DFT results

formula & symmetry & method & theoretical least direct gap [eV] \\
\hline
NiMnSe$_2$ & P$\bar{3}$m1 & HSE06 & 1.69 \\